r2SCAN gives B2La2NiPtRh4 (space group I4/mmm) a volume of 15.3 Å³ per atom.

LDA predicts that RhAu2Zn3 (space group P4/mmm) (remark: doubtful: it includes the strain energy of another functional's geometry) has a formation energy of -0.28 eV per atom.

r2SCAN gives BaSrAu2P2 (space group P-3m1) a lowest optical phonon at the zone centre (negative if imaginary) of 55.43 cm⁻¹.

Measurements on HfSi (Pnma) find a formation enthalpy of -34 kcal/mol, or -0.737 eV/atom (298 K, listed as formation energy). PBEsol predicts that HfSi (space group Cmcm) has a formation energy of -0.90 eV per atom.

vdW-DF-cx predicts that Ge4Pb3Si (space group R3m) (using the Sn3SiGe4 cell parameters) has a calculated band gap of 0.00 eV.

r2SCAN+D3(BJ) gives RbNaGe2H6 (space group Pm) (on the lattice of KNaGe2H6) a mean electronic relative permittivity of 3.771 and a long-wavelength refractive index (mean over directions) of 1.942.

HISS gives CrTa3 (space group P4/mmm) a volume of 16.5 Å³ per atom.

M08-SO gives InAlS3 (space group R3m) (+0.75% biaxial strain in the (0001) plane) a calculated band gap of 5.03 eV.

r2SCAN+SOC predicts that ordered CuGaS0.5Te1.5 (space group C2) has a calculated band gap of 0.68 eV.

HISS+SOC gives PdSiTe (space group F-43m) a density of states within about 0.2 eV of the Fermi level of 0.097 states/eV per atom.

PBEsol predicts that InScSe2 (space group P6_3/mmc) (biaxially strained by +1% in the (0001) plane) has a lowest optical phonon at the zone centre (negative if imaginary) of 41.61 cm⁻¹.

LDA gives Hf2N2Te (space group P6_3/mmc) a density of states within about 0.2 eV of the Fermi level of 0.104 states/eV per atom.